Simulation summary

Calculations on the CH2CH/Ir(100) adsorption system with rev-vdW-DF2 (remark: some starts fell apart, so it may be short-lived) yield a smallest bond length between C of the adsorbate and Ir of the surface of 2.08 Å, a smallest bond length between H of the adsorbate and Ir of the surface of 1.74 Å, a longest carbon-hydrogen bond length in the adsorbate of 1.31 Å and a C–C bond length in the adsorbate of 1.47 Å.
With binary-encounter-Bethe (BEB) theory on G0W0 levels//ωB97X-D3(BJ), we obtain for gaseous Sb(OMe) (name: methoxoantimony) (remark: not checked against measurements) a total electron impact ionisation cross-section at 70 eV of 9.68 Å², a total electron impact ionisation cross-section at 100 eV of 9.21 Å², a total electron impact ionisation cross-section at 200 eV of 7.11 Å², a total electron impact ionisation cross-section at 500 eV of 4.10 Å² and a total electron impact ionisation cross-section at 1000 eV of 2.46 Å².
With DD-PBE0, we obtain for diffusion of the B interstitial or interstitialcy along the Σ5 (310)[001] symmetric tilt grain boundary in diamond-cubic Si (charge 0) (remark: not checked against measurements; a filled level lies in the conduction band, so the defect's own charge may not be the cell's; its electronic state is unsure) a lowest-direction migration energy relative to bulk of 0.41 eV and a migration barrier in the easiest direction minus the bulk's, plus the segregation energy of -0.55 eV.
With r2SCAN+rVV10, we obtain for the reaction H2O(g) → OH* + H* (dissociative adsorption; OH goes to the Ga atom and H to the As atom) at two bonded surface atoms (bare Ga and bare As) on bare GaAs(110) surface (1.35 nm² cell) a Bader net atomic charge on the reacting As atom, transition state of -0.53 e, a Bader net atomic charge on the reacting Ga atom, transition state of 1.02 e, a Bader net atomic charge on the reacting O atom, transition state of -1.17 e and a Bader net atomic charge on the reacting H atom, transition state of 0.11 e.
Calculations on Fe substituting for Si at the Si-core Lomer edge dislocation in SiC (silicon carbide) (F-43m, cubic) (Burgers vector 1/2⟨110⟩, line along ⟨110⟩, glide plane (001), core structure: 5/7 ring, one defect per 12.3 Å of line) with HSE06 on r2SCAN geometries (remark: the same calculation in r2SCAN missed its lab check in Si; the crystal between the cell's cores is strongly sheared) yield an Eb to the dislocation (Eb > 0 attractive), EF − E_VBM = 0.34 eV of 1.11 eV and an Eb to the dislocation (Eb > 0 attractive), EF − E_VBM = 2.18 eV of 1.10 eV.
With r2SCAN+rVV10, we obtain for Sb_5 cluster on the clean TiC(100) surface (lowest flat-lying form) a minimum Sb-Sb interatomic distance in the cluster of 2.95 Å, a d_min(C_surf) of 2.14 Å, a Bader net charge on the supported cluster (positive = electron-deficient) of 0.73 e, a cluster-projected net spin moment, Hirshfeld scheme of 0.0 μ_B and an E_adh, frozen free-cluster reference (positive = bound) of 10.38 eV.
Calculations on an O atom (bonded to 4 Zn; 3.63 Å from the defect) at interstitial H (charge -1; as a hydroxyl; nearest metals Ga at 2.4 Å, Ga at 2.6 Å, Zn at 2.6 Å, Zn at 2.8 Å and Zn at 3.0 Å) in gallium zinc oxide (amorphous, 1 Ga per 2 Zn) with r²SCAN (remark: such values missed their lab check; a learned potential made the glass; metals trap two of the electrons, and in HSE06 such forms are almost never as stable as charge +1) yield a nuclear quadrupole coupling constant C_Q of ¹⁷O of -1.43 MHz and an electric field gradient asymmetry parameter of 0.59.
Calculations on the surface reaction Rh(CH3)(CO)2* + H* ⟶ Rh(CO)2* + CH4* on the Rh(100) slab with harmonic transition-state theory on RPBE//rev-vdW-DF2 (remark: the saddle is only one stage's, and another may be higher; DFT didn't follow the whole path) yield a common logarithm of the rate constant of the forward reaction in s⁻¹ per site, at 200 °C and unit coverages of 9.4, a common logarithm of the rate constant of the forward reaction in s⁻¹ per site, at 300 °C and unit coverages of 10.1, a common logarithm of the rate constant of the forward reaction in s⁻¹ per site, at 400 °C and unit coverages of 10.5 and a log10 of the reverse reaction rate per site in s⁻¹ at unit coverages and 300 °C of 3.5.
With DD-PBE0 on HSE06 geometries, we obtain for W incorporated on the Zr sublattice (W_{Zr}) in monoclinic zirconium dioxide (P2_1/c, monoclinic) (charge -1, spin 3/2, about C1 symmetry, nucleus: W with 6 O at 2.03 to 2.23 Å, part of the defect and with the most spin) a ∫(ρ↑ − ρ↓) dV over the atom's Voronoi cell of 2.207 electrons.
Calculations on gaseous GaCl2(hmds) (name: (bis(trimethylsilyl)amido)dichlorogallium) with binary-encounter-Bethe (BEB) theory on G0W0 levels//ωB97X-D3(BJ) (remark: not checked against measurements) yield a total electron impact ionisation cross-section at 10 eV of 0.0768 Å², a total electron impact ionisation cross-section at 12 eV of 0.804 Å², a total electron impact ionisation cross-section at 15 eV of 4.69 Å², a total electron impact ionisation cross-section at 20 eV of 13.7 Å², a total electron impact ionisation cross-section at 30 eV of 25.8 Å² and a total electron impact ionisation cross-section at 50 eV of 35.1 Å².
With r2SCAN on HSE06 geometries, we obtain for a Be–Mn defect pair (Be_{Ga}–Mn_{Ga}) in wurtzite gallium(III) nitride (charge -1, spin 2, about Cs symmetry, nucleus: Ga with 4 N at 1.95 to 1.96 Å, 3.18 Å from the atom with the most spin) an e²qQ/h for ⁶⁹Ga of 3.13 MHz and a ∫(ρ↑ − ρ↓) dV over the atom's Voronoi cell of 0.003 electrons.
Calculations on a Ge–Mg defect pair (Ge_{Al}–Mg_{Al}) in corundum (aluminum oxide) (charge -1, spin 1/2, about C3 symmetry, nucleus: O with 3 Al at 1.82 to 1.94 Å and 1 Ge at 2.04 Å, 2.04 Å from the atom with the most spin, mean of 3 alike) with PBEsol on HSE06 geometries (remark: this charge is never the stable one) yield an isotropic part of the ¹⁷O hyperfine tensor of -119 MHz, an electron–nuclear dipolar coupling constant T for ¹⁷O (A∥ = A_iso + 2T) of -18.3 MHz, a ¹⁷O quadrupole coupling constant of 2.29 MHz and a ∫(ρ↑ − ρ↓) dV over the atom's Voronoi cell of 0.118 electrons.
With ωB97M-V/SMD//B3LYP-D4, we obtain for the aqueous oxidation of the Si-H bond of SiH(CH3)2-H (a cluster model of hydrogen-rich SiC or SiCO) by peracetic acid (3 further explicit waters, etchant at 1 mol/L, one-step oxidation) (remark: this method missed its lab check; probably too high, as this functional overestimates saddles with a long O-O bond) an electronic energy of the transition state relative to the separated reactants (Si-O forms, H-O forms, Si-H breaks, O-O breaks and 2 H transfers) of 97.0 kJ/mol.
With r2SCAN-D4/SMD//B3LYP-D4, we obtain for the aqueous cleavage of the Ge-N bond of GeF3-NHGe(OH)3 (a cluster model of the oxidised surface of a nitride of Ge) by HCl (3 further explicit waters, etchant at 1 mol/L, its parts already together, associative path) (remark: this method missed its lab check; in ωB97M-V/SMD it lies below a neighboring minimum, so is no barrier from that side) a ΔG of TS1 for Ge-Cl bond formation at 25 °C with respect to the separate reactants of 15.2 kJ mol⁻¹ and a ΔG(TS4) vs. separated reactants (H transfer, 25 °C) of -66.6 kJ mol⁻¹.
Calculations on an O atom (neighbours Ga at 1.79 Å (which has 4 O), Zn at 1.94 Å (4 O), In at 2.23 Å (4 O); 3.48 Å from the defect) at an O vacancy holding one H (charge -1; as H on metal; the missing O was bonded to 2 In, 1 Ga and 1 Zn; nearest metals Ga at 1.8 Å, In at 2.1 Å, In at 2.2 Å, Zn at 2.2 Å and In at 3.5 Å) in amorphous phase of In-Ga-Zn-O with 5:1:3 cation stoichiometry with LAK on r2SCAN geometries (remark: such values missed their lab check; a learned potential made the glass; it may ionize in a larger cell; metals trap two of the electrons, and in HSE06 such forms are almost never as stable as charge +1) yield a nuclear quadrupole coupling constant C_Q of ¹⁷O of 4.35 MHz and an electric field gradient asymmetry parameter of 0.73.
With RPBE//r2SCAN+rVV10, we obtain for the reaction Bi (second layer) + Si (top layer) → Bi (top layer) + Si (second layer) (direct exchange between the top two layers; the two bonded atoms swap places directly, with no adatom or vacancy to help) on biaxially strained (+3.0%) clean Si(001)-(2×1) (2.51 nm² cell) (remark: not checked against measurements; a bare dimer is flat rather than buckled in some state; its electronic state is in doubt; on this stretched face a flat dimer may be lower) an Ea,fwd, largest local-minimum-to-saddle rise of 0.49 eV and a reverse activation energy, taken as the largest rise from a minimum to a saddle point of 1.63 eV.
Calculations on Si2H6(ads) → 2 SiH3(ads) on TaSi2(10-12) (Si-terminated) with a preadsorbed I coverage of 6.5 nm⁻² (1.53 nm² cell) with RPBE//rev-vdW-DF2 (remark: the surface itself rearranges; an adsorbed state may be short-lived; the layer rearranges into a higher form than its reference, and a lower one may exist; the search may have missed a lower arrangement of the layer; no saddle, and the path may rise further; the reactant is unbound in this method, so this means little) yield a ΔE_max of the proposed path vs. adsorbed reactant of 2.81 eV.
Calculations on SnO2 (stannic oxide) (P4_2/mnm, tetragonal) (rutile-type structure, in tension along [001], other stresses relaxed) with r²SCAN yield a dilatation at 1% applied strain in tension of 0.3 %, a dilatation at 2.5% applied strain in tension of 0.7 %, a dilatation at 5% applied strain in tension of 1.4 %, a dilatation at 7.5% applied strain in tension of 2.2 %, a dilatation at 10% applied strain in tension of 3.0 % and a dilatation at 12.5% applied strain in tension of 3.8 %.
With LAK on r2SCAN geometries, we obtain for an O atom (bonded to 3 In and 1 Zn; 2.80 Å from the defect) at an O vacancy with two H 4.1 and 4.2 Å away (charge 0; as two H on metals; the missing O was bonded to 4 In; the metals nearest to the vacant site are In at 2.3 Å, In at 2.6 Å, In at 2.6 Å, In at 2.8 Å and Zn at 3.0 Å) in indium zinc oxide (amorphous, 1 In per 2 Zn) (remark: such values missed their lab check; a learned potential made the glass) a nuclear quadrupole coupling constant C_Q of ¹⁷O of 2.23 MHz.
Calculations on tetragonal (P42/nmc) HfO2 co-doped with Al on 12.5% and Si on 6.25% of the cation sites, with compensating vacancies on 3.12% of the O sites (stress-free, one quasi-random Hf26Al4Si2O62 cell) with r²SCAN (remark: the same calculation in r2SCAN+rVV10 missed its lab check; the tetragonal cell is distorted, and is tetragonal only on average) yield an energy difference from the polar Pca2_1 phase, E − E(Pca2_1) of -86.7 meV per formula unit.
With r²SCAN, we obtain for Ga in solid solution in tantalum nitride Ta4N5 (I4/m, tetragonal) (rich limits set by the pure elements or spontaneous vacancies, ignoring other compounds) (remark: not checked against measurements; this route is in doubt) an activation energy for interstitial diffusion at equilibrium under Ta-rich conditions, referenced to the most stable site of 4.43 eV and an activation energy for interstitial diffusion at equilibrium under N-rich conditions, referenced to the most stable site of 6.03 eV.
With B3LYP-D4/C-PCM, we obtain for the second intermediate in the aqueous cleavage of the Si-Si bond of Si(SiH3)(OH)2-SiH3 (a cluster model of silicon) by OH⁻ (6 further explicit waters, etchant at 1 mol/L, associative path; at this point: with the bond broken and a new group on the center) an interatomic distance r(Si-Si) for the bond to the departing group of 4.109 Å.
With LAK on r2SCAN geometries, we obtain for an O atom (bonded to 3 In and 1 Zn; 3.48 Å from the defect) at interstitial H (charge +1; as a hydroxyl; nearest metals Zn at 2.6 Å, In at 2.6 Å, Ga at 2.6 Å, In at 2.7 Å and Zn at 2.8 Å) in amorphous InGaZnO4 (remark: such values missed their lab check; a learned potential made the glass; includes a lasting rearrangement of the glass) a nuclear quadrupole coupling constant C_Q of ¹⁷O of 4.23 MHz.
Calculations on the decomposition of surface-bound SiHCl3 to surface-bound SiHCl2 and Cl on Si-terminated CoSi2(111) bearing an EtCp precoverage of 3.4 per nm² (1.49 nm² cell) with harmonic transition-state theory on RPBE//rev-vdW-DF2 (remark: the layer rearranges into a lower form than its reference; the layer has a lower arrangement that the search missed; the barrier may be too high, as the path starts above the reactants' lowest state; the barrier may be too low, as DFT didn't follow the whole path) yield a log10 of the reverse reaction rate per site in s⁻¹ at unit coverages and 300 °C of 7.1.